Calculated properties

1. C interstitial near the nitrided SiO$_{2}$–4H-SiC(11-20) interface, 0.9 Å into amorphous SiO$_{2}$ from interface 2, bonded to 1 N at charge +2 and to 1 H + 1 O + 2 Si at charge -2: HISS (remark: one site in one model; includes a wider rearrangement of the stack; the defect moves or rebonds away from this site; the same calculation in HSE06 missed its lab check) U_eff (q = -1) 1.00 eV
2. heavily Bi-doped Si$_{3}$Ge (P-4m2) with 1.04% substitution on the Si sublattice (3.8×10²⁰ cm⁻³), ordered alloy, periodic neutral dopants, site beside 2 Si and 2 Ge, undoped r2SCAN lattice, site symmetry mm2, no SOC: HSE06 on r2SCAN geometries (remark: not checked against measurements; another form is close in energy, and other methods may prefer it) E$_{c}$(0.33 of Γ→Z) − E$_{CBM}$ in the undoped host 0.180 eV, doping-induced change in the energy of the conduction valley at 0.33 of the way along Γ→Z relative to the CBM -0.019 eV
3. hydroxylated α-Al2O3(1-102), with 4.1 terminal OH and 4.1 bridging OH per nm², band of the bend of OH bonded to three Al (the 4th highest in wavenumber of 4 such; 2 modes per cell) at the reacting site after the step O-H* + SiMe3(NMe2) → O-SiMe3* + HNMe2, 1.2 nm² cell: GGA-PBEsol (remark: not checked against measurements; the product may have lower forms; rough, from few k-points) infrared intensity per cell, sum of the two in-plane polarizations 200 km/mol
4. amorphous La$_{2}$Si$_{2}$O$_{7}$ network, reaction La-O + CH3OH → La-OCH3 + H-O of one molecule with one La-O bond, one representative bond of length 2.74 Å between the attacked La (bound to 7 O) and the departing O (bound to 4 La, at 94°, 105° and 133° to the bond): r2SCAN+rVV10 (remark: a learned potential made the glass; other bonds change too) zero-point contribution to the precursor-state energy (referenced to the gas-phase molecule and pristine glass) 0.08 eV, ZPE(TS) − ZPE(free gas) − ZPE(empty glass) 0.08 eV, ΔZPE of reaction (vs. free molecule + bare glass) 0.08 eV
5. reaction Hf(N(CH3)2)2Cp(NH)* → Hf(HN(CH3)2)(N(CH3)2)CpN* on Hf/N-terminated HfN(100): r2SCAN+rVV10//rev-vdW-DF2 (remark: this method puts whole depositions too far uphill) reaction energy with each species adsorbed separately 0.76 eV
6. CH$_{3}$CH(CH$_{3}$)NCH–NiSi(010) adsorption system (nickel/silicon surface termination, Miller indices in the b < a < c setting): rev-vdW-DF2 smallest bond length between C of the adsorbate and Si of the surface 1.89 angstrom, smallest bond length between N of the adsorbate and Si of the surface 1.86 angstrom, r$_{max}$(C–N), adsorbate-internal bonds 1.49 angstrom, longest C–C bond in the adsorbed species 1.53 angstrom
7. gaseous ZrPh(OMe)3, name: trimethoxo(phenyl)zirconium: ωB97M-V without VV10//ωB97X-D3(BJ) net dipole moment 2.25 D
8. clean (110) surface of molybdenum, band of the rock of CH3 bonded to Mo and Si (mixed with the rock of CH3 bonded to Si; the highest in wavenumber of 3 such; one mode per cell) at the reacting site after the step SiHMe3 → SiMe3* + H*, simulation cell of 1.1 nm²: rev-vdW-DF2 (remark: not checked against measurements; the product may have lower forms) infrared band strength per cell for out-of-plane polarisation 29 km/mol
9. amorphous In-Ga-Zn oxide (In:Ga:Zn = 2:3:1), O atom (bonded to 3 Ga at 1.85 to 1.96 Å), defect-free, quenched sample 3: HSE06 on r2SCAN geometries (remark: such values missed their lab check; a learned potential made the glass) ¹⁷O quadrupolar coupling constant C_Q 6.71 MHz
10. AlN(10-10) terminated by one F per surface Al atom and one H per surface N atom, recoil ejection of AlF from the surface, single trajectory, recoil energy 14.74 eV, whole AlF group kicked along the outward surface normal, 3 Al–N bonds to the surface, group's Al atom 1.56 Å below the topmost atom, 0.93 nm² cell, 0 K: r2SCAN molecular dynamics magnetic moment enclosed by the atom-centred spheres of the AlF at a simulation time of 6.91 fs 0.00 μB, magnetic moment enclosed by the atom-centred spheres of the AlF at a simulation time of 14.17 fs 0.00 μB, magnetic moment enclosed by the atom-centred spheres of the AlF at a simulation time of 22.4 fs 0.00 μB, magnetic moment enclosed by the atom-centred spheres of the AlF at a simulation time of 32.9 fs 0.00 μB, magnetic moment enclosed by the atom-centred spheres of the AlF at a simulation time of 46.4 fs 0.16 μB, magnetic moment enclosed by the atom-centred spheres of the AlF at a simulation time of 62.9 fs 0.24 μB
11. GaAl3P4 in P-43m, Ba on Ga's site, an ordered alloy: DD-RSH-CAM d$_{min}$(Ba–P), q = +1 2.85 angstrom, Ba displacement from the ideal lattice site, charge state +1 0.78 angstrom, d$_{min}$(Ba–P), q = 0 2.85 angstrom, Ba displacement from the ideal lattice site, charge state 0 0.68 angstrom, d$_{min}$(Ba–P), q = -1 2.88 angstrom, Ba displacement from the ideal lattice site, charge state -1 0.36 angstrom
12. third transition state in the aqueous cleavage of the Si-N bond of Si(OSiH3)(NH2)2-NHSiH3 (a cluster model of silicon oxynitride) by HF2⁻ with NH4⁺, 3 further explicit waters, etchant at 1 mol/L, its parts already together, associative path; at this point: Si-F forms: ωB97M-V/SMD//B3LYP-D4 Wiberg bond index of the Si–N bond to the leaving group 0.78, IAO charge on the central Si atom 1.85 e, q$_{IAO}$(leaving N) -1.19 e, bond order (Wiberg) of the nascent Si–F bond 0.06
13. sinoite (Si$_{2}$N$_{2}$O), (B$_{\mathrm{Si}}$ + O$_{\mathrm{N}}$) complex, charge 0, C1 symmetry, local vibrational mode: the 2nd highest of 2, in a phonon gap: r²SCAN (remark: its lab check passed, but had no case like this; may lie within the host's longitudinal optical band) harmonic vibrational frequency 810 cm-1, mode wavenumber in the harmonic approximation (defect B as B-10 rather than B-11) 814 cm-1
14. gaseous Zr(NEtMe)3, name: tris(ethylmethylamido)zirconium: binary-encounter-Bethe (BEB) theory on G0W0 levels//ωB97X-D3(BJ) (remark: not checked against measurements) ionization rate constant K$_{iz}$ for Maxwellian electrons at T$_{e}$ = 2 eV 3.4e-15 m³/s, ionization rate constant K$_{iz}$ for Maxwellian electrons at T$_{e}$ = 3 eV 1.6e-14 m³/s, ionization rate constant K$_{iz}$ for Maxwellian electrons at T$_{e}$ = 5 eV 7.5e-14 m³/s, ionization rate constant K$_{iz}$ for Maxwellian electrons at T$_{e}$ = 10 eV 3.2e-13 m³/s
15. fluorinated m-HfO$_{2}$(-111) at a coverage of 18.3 F atoms nm⁻², N atom (bonded to 2 C and Hf, and to Hf of the surface) of intact adsorbed Hf(NEtMe)4, θ = 0.76 nm⁻²: r2SCAN ΔSCF on r2SCAN+rVV10 geometries (remark: not checked against measurements; the surface is metastable, as it has a lower form; a bond of the surface opens) N 1s core-electron binding energy (CEBE) relative to that of N with 2 C and one Hf as bonded neighbors in the free TEMAH molecule 2.31 eV, initial-state contribution to the N 1s core-level shift relative to N bonded to 2 C and Hf in gas-phase Hf(NEtMe)4 3.11 eV, screening part of the N 1s CLS (ref. N bonded to 2 C and Hf in TEMAH gas) -0.80 eV
16. the reaction AlCl3* → AlCl2* + Cl* on Al-terminated θ-CuAl2(001) precovered with 3.8 (Cp) per nm², 1.83 nm² cell: r2SCAN+rVV10//rev-vdW-DF2 (remark: the same calculation in rev-vdW-DF2 missed its lab check on clean surfaces' barriers; the surface itself rearranges; the layer rearranges into a higher form than its reference, and a lower one may exist; the search may have missed a lower arrangement of the layer; only an estimate, as no saddle converged; it binds differently on the clean surface; the clean surface's cell may differ in width) coverage-induced shift of the transition-state energy from its clean-surface value, both relative to the gas phase 1.56 eV
17. (0001) face of bare cobalt, ordered monolayer of the phosphonic acid C12H11O3P (R-PO(OH)2 → RPO3H* + ½ H2, R = biphenyl-4-yl), molecular coverage 3.81 nm⁻², 2 per periodic cell: r2SCAN+rVV10 on rev-vdW-DF2 geometries (remark: not checked against measurements; uncertain by about 0.2 μB) spin moment of the ferromagnetic slab after coating minus that before 0.4 μB per molecule
18. initially bare NbN(100), after replacing 5.2 N per nm² by O, removal of one surface atom as NbO(g), 0.78 nm² cell: rev-vdW-DF2//r2SCAN+rVV10 (remark: not checked against measurements; an upper bound; the slab may be too thin) energy required for removal at the least strongly held site found, any ligands being taken from the surface 7.39 eV
19. rutile SnO$_{2}$ in #136, Ag$_{\mathrm{Sn}}$ center, overall spin moment 1 μB when the defect charge is 0, 2 μB when it is -1: r²SCAN (remark: such energies were too low in their lab check) E$_{em}$^vert (e⁻ capture, initial q = 0) 0.14 eV, vertical defect-to-conduction-band transition energy, initial charge -1 1.56 eV, photon energy of vertical emission on hole capture at charge -1, if radiative 0.22 eV, vertical photoionisation energy for hole release from charge state 0 1.64 eV
20. aqueous Si(GeH$_{3}$)(SiH$_{3}$)(OH)-GeH$_{3}$ + HF reaction (Si–Ge cleavage, SiGe cluster model), 3 added explicit waters, c(etchant) = 1 mol/L, associative path instead of the lowest path located: r2SCAN-D4/SMD//B3LYP-D4 (remark: this method missed its lab check; rough, as a constrained structure stands in for a saddle; ωB97M-V's barriers for Ge and SiGe are far above those from measured etch rates) free energy of activation ΔG$_{act}$ (25 °C, max. rise from reactants or any prior minimum) 72.4 kJ mol⁻¹
21. ZrHfO$_{4}$ in #7, Al$_{\mathrm{Hf}}$ center, overall spin moment 1 μB when the defect charge is 0, 0 μB when it is -1: r²SCAN (remark: the same atoms are lower as another defect; such energies were too low in their lab check) E$_{em}$^vert (e⁻ capture, initial q = 0) 2.78 eV
22. H$_{2}$O$_{2}$-induced Zr–N bond breaking without O–O dissociation at an oxidized zirconium nitride surface in water (cluster model: ZrF$_{3}$-NHZr(OH)$_{3}$), with 3 extra explicit water molecules and 1 M etchant, route where the new group first attaches to the metal: ωB97M-V/SMD//B3LYP-D4 (remark: this method missed its lab check; includes the metal's uptake of water; the metal may hold too few waters; forms with a further bridge, which can be much lower, were left out) third-transition-state electronic energy ΔE measured from the isolated reactants (Zr–N bond scission accompanied by H transfer) -199.6 kJ mol⁻¹
23. isolated boron adatom on an unsupported 2H-MoSe$_{2}$ monolayer: HSE (remark: the same atoms are lower as another defect; such sites, shapes and spins missed their lab check) total spin moment, charge state +2 1 μB, shortest B–Se bond length, charge state +2 1.99 angstrom, Δz of B above the outermost atomic plane (q = +2) 0.42 angstrom, net atomic charge of B from Bader analysis, charge state +2 0.55 e, total spin moment, charge state +1 0.0 μB, shortest B–Se bond length, charge state +1 1.98 angstrom
24. Cu diffusion in bulk Rh: GGA-PBEsol (remark: the same calculation in r2SCAN missed its lab check) activation energy for diffusion (including any defect formation energy) 3.78 eV